Calculated properties

Crystal & Space group & Case & Functional & Result & measured \\
\hline
(100) tetragonal hafnium(IV) oxide surface & - & d$_{slab}$ = 8.9 Å & DFT-PBE & conduction band minimum below the vacuum level 1.8 eV & HfO2 (phase not stated): electron affinity = 2.7 eV \\
gallium monoarsenide & P3m1, No. 156 & Ge dopant on a Ga site, 1 out of 18 & DFT-PBEsol & calculated gap between the highest occupied and lowest unoccupied levels 0.000 eV & - \\
B3 titanium(IV) carbide & - & - & DFT-PBEsol & lattice parameter a 4.685 Å; ρ$_{calc}$ 3.867 g/cm^3; mean nearest-neighbor separation 2.029 Å; shortest interatomic distance d$_{min}$ 2.029 Å & TiC (Fm-3m): density = 4.92 g/cm³ (298 K) \\
τ-boride B$_{6}$Co$_{21}$Zr$_{2}$ & - & neutral Co vacancy (12-fold site), 29-atom supercell & DFT-PBE & density of states N(E) averaged over approximately E$_{F}$ ± 0.4 eV 1.010 states/eV per atom; spin polarization near E$_{F}$ -48.48 %; cell spin magnetic moment 18.66 μB; maximum local spin moment 1.286 μB & - \\